DFT results

Compound	Space group	Functional	Result
La₄PS₃	Pm3̄m, #221	r2SCAN+rVV10	La 5d partial density of states at the Fermi level per eV per La atom 0.65; La 4f partial density of states at the Fermi level per eV per La atom 0.15; P 3p partial density of states at the Fermi level per eV per P atom 0.10; S 3p partial density of states at the Fermi level per eV per S atom 0.054
PdMnRb₂Br₆	Fm3̄m, #225	r2SCAN+U+rVV10	avg. Bader vol. (Rb) 28.7 Å^3; avg. Bader vol. (Mn) 11.5 Å^3; avg. Bader vol. (Pd) 16.6 Å^3; avg. Bader vol. (Br) 34.5 Å^3